First-principles data

crystal & space group & case & method & remark & result \\
\hline
Si & Fd-3m & Te_Si at the perfect screw dislocation, Burgers vector 1/2⟨110⟩, line along ⟨110⟩, core structure: glide set, reconstructed with a double period, one defect per 15.4 Å of line & HSE06 on r2SCAN geometries & the same calculation in r2SCAN missed its lab check & E_b to the dislocation (E_b > 0 attractive), E_F − E_VBM = 0.22 eV 0.44 eV; E_b to the dislocation (E_b > 0 attractive), E_F − E_VBM = 0.95 eV 1.28 eV \\
a-InGaO (In:Ga = 1:1) & - & O atom (bonded to 1 In and 2 Ga; 2.65 Å from the defect) at interstitial H (charge -1; as a hydroxyl; nearest metals Ga at 2.3 Å, Ga at 2.6 Å, In at 2.6 Å, In at 2.9 Å and Ga at 3.1 Å) & HSE06 on r2SCAN geometries & such values missed their lab check; a learned potential made the glass; metals trap two of the electrons, and in HSE06 such forms are almost never as stable as charge +1; includes a lasting rearrangement of the glass & ¹⁷O QCC (C_Q) 5.20 MHz \\
Mn_n cluster (n = 6) adsorbed on a 1T-phase PtSe2 monolayer & - & - & r2SCAN+rVV10 & this method missed its lab check; reactions weren't searched for, so a lower one may exist & energy of the configuration with broken surface bonds relative to the lowest-energy intact one -9.24 eV \\
decomposition of Ni(CH2CHCH2)2* to Ni(CH2CHCH2)(CH2CHCH)* + H* over Al/Ni-terminated NiAl(110) in the presence of coadsorbed CH3 (6.4 nm⁻²) & - & 0.94 nm² cell & harmonic transition-state theory on RPBE//rev-vdW-DF2 & the barrier may be far too high, as the path may not begin at the reactant's lowest pose; may be too fast, as any rise to the separated fragments isn't counted; the reactant is unbound in this method, so this means little & base-10 logarithm of the forward reaction rate constant in s⁻¹ at 200 °C -12.9; base-10 logarithm of the forward reaction rate constant in s⁻¹ at 300 °C -8.6; base-10 logarithm of the forward reaction rate constant in s⁻¹ at 400 °C -5.6 \\
CH3C(C)CH2 adsorbed on the ZrAl3(110) surface, D0₂₃ structure, Al-terminated & - & - & optB88-vdW//rev-vdW-DF2 & the same calculation in rev-vdW-DF2 missed its lab check & formation energy ΔE_f with respect to gaseous CH4 and H2 3.67 eV \\
bare (1-102)-oriented α-Al2O3 substrate & - & ordered monolayer of the sulfonic acid C8H18O3S (R-SO3H → RSO3* + H*, R = octyl, H* on a surface anion) & optB88-vdW on rev-vdW-DF2 geometries & this kind of calculation missed its lab check & most favorable packing density by energy per molecule (2.74 or 4.11) 4.11 molecules/nm² \\
GaN(0001), with three F for every four top Ga atoms, after replacing 5.7 N per nm² by 3 F each & - & removal of one surface atom as GaF3(g), 1.05 nm² cell & HSE06//r2SCAN+rVV10 & not checked against measurements; a rebuilt layer, which a real surface needn't reach; an upper bound; the polar slab has an unscreened field & removal energy at the easiest site found, with any ligands taken from the surface 1.39 eV \\
a-GaZnO (Ga:Zn = 1:2) & - & Zn atom (bonded to 4 O; 2.75 Å from the defect) at interstitial H (charge -1; as H on metal; nearest metals Zn at 1.7 Å, Ga at 1.7 Å, Ga at 2.7 Å, Zn at 2.8 Å and Zn at 3.1 Å) & DFT-r2SCAN & not checked against measurements; a learned potential made the glass; usually not the lowest form at this charge; without the cell's charged background, about 0.2 eV higher per unit of positive charge; with the core hole its sign may differ & ΔE_B(Zn 1s, initial state) with respect to the pristine-film Zn average -0.11 eV; defect-induced initial-state shift in the Zn 1s binding energy of the same atom 0.17 eV \\